Simulation summary

3C-silicon carbide, Li atom occupying a Si lattice site, q = -1, spin state 2S = 2
functional: HSE06 hybrid DFT
remark: rough, as its electronic state depends on the k-points
on-site force constant of Li along the softest direction: 4.4 eV/Å²
on-site force constant of Li along the intermediate principal axis: 4.8 eV/Å²
on-site force constant of Li along the stiffest direction: 7.8 eV/Å²